HSE06+MBD (on r²SCAN+D3's structures) gives BF3 (P63/m) (scheme: MBD, parts: molecules) a lattice energy in HSE06+MBD of 21.0 kJ/mol.